DFT results

compound, symmetry, functional, result
rubidium hexafluoroiridate(V), R-3m, r2SCAN shifted to the HSE06 gap, refractive index at 589 nm (across c) 1.66; refractive index at 589 nm (along c) 1.64
CoSbO2I, P2_1/m, r2SCAN+U+rVV10 shifted to the HSE06 gap, refractive index at 589 nm (along b) 2.30; refractive index at 589 nm (nearly perpendicular to the ab plane) 2.46; refractive index at 589 nm (at 4° from a) 2.51
Sr2Mn2O4Te, Pnma, r2SCAN shifted to the HSE06 gap, refractive index at 589 nm (along a) 2.33; refractive index at 589 nm (along b) 2.15; refractive index at 589 nm (along c) 2.41
Na4Y3UTe8, R-3m, r2SCAN+rVV10 shifted to the HSE06 gap, refractive index at 589 nm (across c) 2.60; refractive index at 589 nm (along c) 2.50
TcOF2, Pnna, r2SCAN shifted to the HSE06 gap, refractive index at 589 nm (along a) 1.82; refractive index at 589 nm (along b) 2.64; refractive index at 589 nm (along c) 2.42
TlAuUS3, Cmcm, r2SCAN+rVV10 shifted to the HSE06 gap, refractive index at 589 nm (along a) 3.19; refractive index at 589 nm (along b) 3.21; refractive index at 589 nm (along c) 2.98
AuAsS, Pca21, r2SCAN+rVV10 shifted to the HSE06 gap, refractive index at 589 nm (along a) 3.49; refractive index at 589 nm (along b) 5.21; refractive index at 589 nm (along c) 5.62
PmTb3N4, P2/c, r2SCAN shifted to the HSE06 gap, refractive index at 589 nm (at 29° from a) 2.81; refractive index at 589 nm (at 49° from c) 2.82; refractive index at 589 nm (along b) 2.83
KGdThTe6, Amm2, r2SCAN+rVV10 shifted to the HSE06 gap, refractive index at 589 nm (along a) 3.94; refractive index at 589 nm (along b) 2.98; refractive index at 589 nm (along c) 2.90
Na2CdCl4, Pbam, r2SCAN shifted to the HSE06 gap, refractive index at 589 nm (along a) 1.72; refractive index at 589 nm (along b) 1.73; refractive index at 589 nm (along c) 1.73
Na2UZrN4, P2/m, r2SCAN shifted to the HSE06 gap, refractive index at 589 nm (nearly perpendicular to the ab plane) 2.32; refractive index at 589 nm (along b) 2.92; refractive index at 589 nm (at 3° from a) 3.10
Li2Ca3MgSi2N6, C2/m, r2SCAN shifted to the HSE06 gap, refractive index at 589 nm (at 21° from a) 2.13; refractive index at 589 nm (at 31° from c) 2.14; refractive index at 589 nm (along b) 2.14
BaLa2MgO5, Immm, r2SCAN shifted to the HSE06 gap, refractive index at 589 nm (along a) 2.03; refractive index at 589 nm (along b) 2.02; refractive index at 589 nm (along c) 2.04
Gd3CuSiS7, P6_3, r2SCAN shifted to the HSE06 gap, refractive index at 589 nm (across c) 2.78; refractive index at 589 nm (along c) 2.68
bismuth scandate, C2/m, r2SCAN shifted to the HSE06 gap, refractive index at 589 nm (at 36° from c) 2.29; refractive index at 589 nm (along b) 2.31; refractive index at 589 nm (at 29° from a) 2.40
KPbMnCl5, C2/c, r2SCAN+U+rVV10 shifted to the HSE06 gap, refractive index at 589 nm (nearly perpendicular to the bc plane) 1.80; refractive index at 589 nm (at 6° from c) 1.82; refractive index at 589 nm (along b) 1.82
BaAcTcN4, P2_1/m, r2SCAN shifted to the HSE06 gap, refractive index at 589 nm (along b) 2.52; refractive index at 589 nm (perpendicular to the ab plane) 2.53; refractive index at 589 nm (along a) 2.64
K3Sc2NpTe6, C2/m, r2SCAN+rVV10 shifted to the HSE06 gap, refractive index at 589 nm (perpendicular to the ab plane) 2.69; refractive index at 589 nm (at 4° from a) 3.28; refractive index at 589 nm (at 4° from b) 3.57
Mg2MnMoO6, P1, r2SCAN+U shifted to the HSE06 gap, refractive index at 589 nm (at 6° from c) 2.08; refractive index at 589 nm (nearly perpendicular to the bc plane) 2.53; refractive index at 589 nm (at 31° from b) 2.86
Y3AlSe6, Cmc2_1, r2SCAN+rVV10 shifted to the HSE06 gap, refractive index at 589 nm (along a) 2.78; refractive index at 589 nm (along b) 2.69; refractive index at 589 nm (along c) 2.73
CmSi3N5, P212121, r2SCAN shifted to the HSE06 gap, refractive index at 589 nm (along a) 2.19; refractive index at 589 nm (along b) 2.18; refractive index at 589 nm (along c) 2.17
Ge(SeO3)2, P2_1/c, r2SCAN shifted to the HSE06 gap, refractive index at 589 nm (along b) 1.83; refractive index at 589 nm (nearly perpendicular to the ab plane) 1.84; refractive index at 589 nm (at 6° from a) 1.92
C21H14N2O3, P2_1, r2SCAN+rVV10 shifted to the HSE06 gap, refractive index at 589 nm (at 10° from a) 1.78; refractive index at 589 nm (along b) 1.95; refractive index at 589 nm (nearly perpendicular to the ab plane) 2.08
CaCr2O(PO4)2, Pnma, r2SCAN+U shifted to the HSE06 gap, refractive index at 589 nm (along a) 1.82; refractive index at 589 nm (along b) 1.83; refractive index at 589 nm (along c) 1.77
LiCm(CO3)2, C2/c, r2SCAN shifted to the HSE06 gap, refractive index at 589 nm (at 8° from c) 1.65; refractive index at 589 nm (along b) 1.78; refractive index at 589 nm (nearly perpendicular to the bc plane) 1.80
C4H6O3, P2_1/c, r2SCAN+rVV10 shifted to the HSE06 gap, refractive index at 589 nm (along b) 1.58; refractive index at 589 nm (at 26° from a) 1.61; refractive index at 589 nm (at 50° from c) 1.63
Ca4PbSn, P4/mmm, r2SCAN shifted to the HSE06 gap, refractive index at 589 nm (across c) 3.24; refractive index at 589 nm (along c) 3.15
CeTa3O9, C2/m, r2SCAN+U shifted to the HSE06 gap, refractive index at 589 nm (at 40° from a) 2.16; refractive index at 589 nm (at 37° from c) 2.20; refractive index at 589 nm (along b) 2.26
MnPtSbO6, Pc, r2SCAN+U shifted to the HSE06 gap, refractive index at 589 nm (at 11° from a) 2.79; refractive index at 589 nm (along b) 3.14; refractive index at 589 nm (at 13° from c) 3.28
Ba2AcIrO6, C2/m, r2SCAN shifted to the HSE06 gap, refractive index at 589 nm (at 17° from c) 2.36; refractive index at 589 nm (along b) 2.39; refractive index at 589 nm (at 52° from a) 2.62
BaThAs2, R-3m, r2SCAN+rVV10 shifted to the HSE06 gap, refractive index at 589 nm (across c) 3.43; refractive index at 589 nm (along c) 3.11
KBa2CrCl8, P-1, r2SCAN+U+rVV10 shifted to the HSE06 gap, refractive index at 589 nm (at 29° from b) 1.80; refractive index at 589 nm (at 27° from a) 1.84; refractive index at 589 nm (at 24° from c) 1.85